Calculated properties

compound; space group; theory; result
CdGa4P4Se; R3m, rhombohedral; PET-OMAD-S (machine-learned potential); wavenumber of the lowest-lying optical phonon at the Brillouin zone centre (negative if imaginary) 37.05 cm-1
Na2AgTlBr6; R3, rhombohedral; HISS; "elastic stiffness c44 5.19 GPa; highest phonon frequency at q = 0 for the cell used in the calculation 161.8 cm-1; Poisson's ratio (Voigt–Reuss–Hill average) 0.390; aggregate compressional wave velocity VP 2.568 km s⁻¹; speed of sound (shear waves, polycrystal) 1.090 km s⁻¹; elastic-constant Debye temperature TD 118.6 K"
W2Ge; P-3m1, trigonal; GGA-PBEsol; average volume per atom 15.8 Å^3/atom
In2AlP2Sb; P3m1, trigonal; PET-OMat-S (machine-learned potential); average volume per atom 27.4 Å^3/atom